1. matlockite-type BaIF (P4/nmm): TDDFT on the F centre (PBE0, in an embedded cluster) mean energy of the F centre's absorption band by TDDFT 2.31 eV, photon energy of the lowest part of the F centre's band by TDDFT 2.274 eV, splitting of the F centre's band by TDDFT 0.10 eV
2. Rb6OBr4 (R-3c): TDDFT on the F centre (PBE0, in an embedded cluster) mean energy of the F centre's absorption band by TDDFT 2.01 eV, photon energy of the lowest part of the F centre's band by TDDFT 1.81 eV, splitting of the F centre's band by TDDFT 0.45 eV
3. tetragonal Cs2CaCl4 (I4/mmm): TDDFT on the F centre (PBE0, in an embedded cluster) mean energy of the F centre's absorption band by TDDFT 2.22 eV, photon energy of the lowest part of the F centre's band by TDDFT 2.096 eV, splitting of the F centre's band by TDDFT 0.37 eV
4. tetragonal Rb2CaCl4 (I4/mmm): TDDFT on the F centre (PBE0, in an embedded cluster) mean energy of the F centre's absorption band by TDDFT 2.28 eV, photon energy of the lowest part of the F centre's band by TDDFT 2.16 eV, splitting of the F centre's band by TDDFT 0.36 eV